Calculated properties

According to PET-MAD-S 1.6 (machine-learned potential), rhombohedral KRb2Cu3As2 (space group R-3m, #166) has a cell volume per atom of 27 Å^3/atom.
At the optB86b-vdW level, orthorhombic LiP<sub>3</sub>Si<sub>2</sub> (space group Imm2, no. 44) shows a cell volume per atom of 19 Å^3/atom.